Simulation summary

- 2H-molybdenum(IV) sulfide, Cl_S-O_S complex, 2H phase, experimental lattice constants, charge state +1, C_3v symmetry: HSE average distance between the defect O atom and 3 neighboring Mo atoms 2.043 Å